DFT results

* Pu3K2O6 in No. 12: r2SCAN+U nearest-neighbour bond length d(Pu–O) 2.22 angstrom, nearest-neighbour bond length d(K–O) 2.84 angstrom
* Au2La3Ge4 in No. 12: r²SCAN Ge–Ge nearest-neighbor distance 2.51 angstrom, nearest-neighbour bond length d(Au–Ge) 2.53 angstrom, nearest-neighbour bond length d(La–Ge) 3.20 angstrom
* Ca2YAg3 in P4/mmm: r²SCAN nearest-neighbour bond length d(Y–Ag) 3.09 angstrom, nearest-neighbour bond length d(Ca–Ag) 3.19 angstrom
* IrCr3Zr2 in No. 63: r²SCAN Cr–Cr nearest-neighbor distance 2.44 angstrom, nearest-neighbour bond length d(Cr–Ir) 2.63 angstrom, nearest-neighbour bond length d(Zr–Ir) 2.92 angstrom
* Ta2Te3S in No. 187: r2SCAN+rVV10 nearest-neighbour bond length d(Ta–S) 2.54 angstrom, nearest-neighbour bond length d(Ta–Te) 2.78 angstrom
* Zn4Mg9Sc11 in No. 65: r²SCAN nearest-neighbour bond length d(Sc–Zn) 2.80 angstrom, nearest-neighbour bond length d(Mg–Zn) 2.91 angstrom, nearest-neighbour bond length d(Sc–Mg) 3.06 angstrom
* Al5CoLa in No. 123: r²SCAN nearest-neighbour bond length d(Co–Al) 2.49 angstrom, nearest-neighbour bond length d(La–Al) 3.03 angstrom
* Sr3CaBi2 in Ibam: r2SCAN+rVV10 nearest-neighbour bond length d(Ca–Bi) 3.44 angstrom, nearest-neighbour bond length d(Sr–Bi) 3.45 angstrom
* NpInY2O8 in No. 65: r²SCAN nearest-neighbour bond length d(Np–O) 1.99 angstrom, nearest-neighbour bond length d(In–O) 2.03 angstrom, nearest-neighbour bond length d(Y–O) 2.19 angstrom
* PdCdLiF6 in No. 102: r²SCAN nearest-neighbour bond length d(Pd–F) 1.94 angstrom, nearest-neighbour bond length d(Li–F) 2.00 angstrom, nearest-neighbour bond length d(Cd–F) 2.15 angstrom
* ZnAg2K3F9 in No. 12: r²SCAN nearest-neighbour bond length d(Zn–F) 1.99 angstrom, nearest-neighbour bond length d(Ag–F) 2.12 angstrom, nearest-neighbour bond length d(K–F) 2.85 angstrom
* ZnPd3Mn in No. 63: r²SCAN nearest-neighbour bond length d(Mn–Pd) 2.61 angstrom, nearest-neighbour bond length d(Pd–Zn) 2.62 angstrom
* LuSrLiS3 in No. 12: r²SCAN nearest-neighbour bond length d(Li–S) 2.49 angstrom, nearest-neighbour bond length d(Lu–S) 2.67 angstrom, nearest-neighbour bond length d(Sr–S) 2.93 angstrom
* RuMoTaTi in No. 216: r²SCAN nearest-neighbour bond length d(Ta–Mo) 2.72 angstrom, nearest-neighbour bond length d(Ti–Mo) 2.72 angstrom, nearest-neighbour bond length d(Ti–Ru) 2.72 angstrom
* Ni2ScLaSi4 in No. 38: r²SCAN nearest-neighbour bond length d(Ni–Si) 2.18 angstrom, Si–Si nearest-neighbor distance 2.37 angstrom, nearest-neighbour bond length d(Sc–Si) 3.00 angstrom, nearest-neighbour bond length d(La–Si) 3.06 angstrom
* Ag4SeF2 in No. 43: r²SCAN nearest-neighbour bond length d(Ag–F) 2.31 angstrom, nearest-neighbour bond length d(Ag–Se) 2.60 angstrom
* BaCa2MgRh in P4/mmm: r²SCAN nearest-neighbour bond length d(Mg–Rh) 2.68 angstrom, nearest-neighbour bond length d(Ca–Rh) 2.77 angstrom, nearest-neighbour bond length d(Ba–Ca) 3.86 angstrom
* Cd3PbCs4Cl12 in No. 229: r2SCAN+rVV10 nearest-neighbour bond length d(Cd–Cl) 2.54 angstrom, nearest-neighbour bond length d(Pb–Cl) 2.78 angstrom, nearest-neighbour bond length d(Cs–Cl) 3.76 angstrom
* C7H14O6P2 in No. 15: r2SCAN+rVV10 nearest-neighbour bond length d(C–H) 1.09 angstrom, nearest-neighbour bond length d(C–O) 1.45 angstrom, nearest-neighbour bond length d(P–O) 1.48 angstrom, C–C nearest-neighbor distance 1.53 angstrom
* TiInCoSe3 in No. 11: r²SCAN nearest-neighbour bond length d(Co–Se) 2.36 angstrom, nearest-neighbour bond length d(Ti–Se) 2.51 angstrom, nearest-neighbour bond length d(In–Se) 2.99 angstrom
* In2TlKCl4 in No. 10: r2SCAN+rVV10 nearest-neighbour bond length d(K–Cl) 3.11 angstrom, nearest-neighbour bond length d(In–Cl) 3.15 angstrom, nearest-neighbour bond length d(Tl–Cl) 3.17 angstrom
* Zn2KRb2F7 in No. 139: r²SCAN nearest-neighbour bond length d(Zn–F) 2.01 angstrom, nearest-neighbour bond length d(Rb–F) 2.84 angstrom, nearest-neighbour bond length d(K–F) 2.85 angstrom
* Sn6PdCa2 in No. 38: r²SCAN nearest-neighbour bond length d(Pd–Sn) 2.60 angstrom, Sn–Sn nearest-neighbor distance 2.84 angstrom, nearest-neighbour bond length d(Ca–Sn) 3.28 angstrom
* CuSr2Ba2 in No. 123: r²SCAN nearest-neighbour bond length d(Sr–Cu) 3.14 angstrom, nearest-neighbour bond length d(Ba–Cu) 3.19 angstrom, Ba–Ba nearest-neighbor distance 4.44 angstrom